Calculated properties

rock-salt PbSe (Fm-3m), (001) surface, 15.5 Å film / DFT (PBE) / E<sub>surf</sub> 0.2 J/m²
orthorhombic Ga<sub>3</sub>NAs<sub>2</sub> (Imm2), (100)-oriented surface, 7.5 Å thick layer / r2SCAN+D4 (remark: doubtful: it includes the strain energy of another functional's geometry) / E<sub>surf</sub> 0.8 J/m²
orthorhombic TiVGe<sub>2</sub>Si<sub>2</sub> (F222), (110)-oriented surface, 8.4 Å thick layer / DFT (PBE) / E<sub>surf</sub> 1.9 J/m²
orthorhombic WRuO<sub>4</sub> (Cmmm), (100)-oriented surface, 10.1 Å thick layer / DFT (PBEsol) / E<sub>surf</sub> 1.7 J/m²
monoclinic Pt<sub>2</sub>Ni<sub>3</sub> (C2/m), (100)-oriented surface, 11.2 Å thick layer / MEAM (force field) / E<sub>surf</sub> 2.0 J/m²
rhombohedral Ti<sub>2</sub>CN (R-3m), (10-10)-oriented surface, 3.5 Å thick layer / DFT (PBE) (remark: doubtful: it includes the strain energy of another functional's geometry) / E<sub>surf</sub> 2.7 J/m²
ZrTiSi2 (Pmn21), (100) surface, 5.6 Å film / PET-MAD-S 1.6 (machine-learned potential) / E<sub>surf</sub> 2.0 J/m²
orthorhombic MgCd<sub>4</sub>SSe<sub>4</sub> (Imm2), (100)-oriented surface, 6.4 Å thick layer / PBE+D3 (remark: doubtful: it includes the strain energy of another functional's geometry) / E<sub>surf</sub> 0.6 J/m²
rock-salt ZrN (Fm-3m), (001) surface, 9.1 Å film / WC (remark: doubtful: it includes the strain energy of another functional's geometry) / E<sub>surf</sub> 1.7 J/m²
Nb (niobium), (001)-oriented surface, 16.5 Å thick layer / DFT (PBE) / E<sub>surf</sub> 2.3 J/m²; vs observed: Nb (Im-3m): mean surface energy = 2.1 J/m² (high temperature, printed temperature unit doubtful)
monoclinic NbW<sub>2</sub>Mo<sub>3</sub> (C2/m), (100)-oriented surface, 19.0 Å thick layer / DFT (PBEsol) / E<sub>surf</sub> 4.0 J/m²
monoclinic NaBiO<sub>2</sub> (C2/c), (001)-oriented surface, 9.6 Å thick layer / DFT (PBEsol) (remark: doubtful: it includes the strain energy of another functional's geometry) / E<sub>surf</sub> 0.4 J/m²
hexagonal Si<sub>3</sub>As<sub>3</sub>N (P6<sub>3</sub>/m), (0001)-oriented surface, 9.6 Å thick layer / PBE+D3 (remark: doubtful: it includes the strain energy of another functional's geometry) / E<sub>surf</sub> 0.2 J/m²
rock-salt scandium nitride (Fm-3m), (001)-oriented surface, 6.8 Å thick layer / DFT (PBE) / E<sub>surf</sub> 1.2 J/m²
monoclinic NiZnGa<sub>4</sub> (C2/m), (100)-oriented surface, 10.0 Å thick layer / DFT (PBEsol) / E<sub>surf</sub> 0.9 J/m²
CoAuSi2 (Pmn21), (010) surface, 5.5 Å film / DFT (PBEsol) (remark: doubtful: it includes the strain energy of another functional's geometry) / E<sub>surf</sub> 1.6 J/m²